cluster of 2 Mo atoms on α-cristobalite SiO2(101) terminated by 2.4 OSi(CH3)3 and 2.4 OH groups per square nanometer | r2SCAN+rVV10 (remark: this method missed its lab check; reactions weren't searched for, so a lower one may exist) | relative energy of the surface-bond-cleaving geometry versus the lowest-lying intact geometry -0.33 eV
Cu_6 adsorbed on Si(100)-(2×1) with every dimer terminated as NH2–Si–Si–H and all NH2 ends on the same side of the row | r2SCAN+rVV10 (remark: this method missed its lab check; reactions weren't searched for, so a lower one may exist) | relative energy of the surface-bond-cleaving geometry versus the lowest-lying intact geometry -0.59 eV
6-atom Ru cluster on TiN(111), with a full layer of O in the places of the next N, and H on one O in three | r2SCAN+rVV10 (remark: an idealized termination; this method missed its lab check; reactions weren't searched for, so a lower one may exist) | relative energy of the surface-bond-cleaving geometry versus the lowest-lying intact geometry -2.37 eV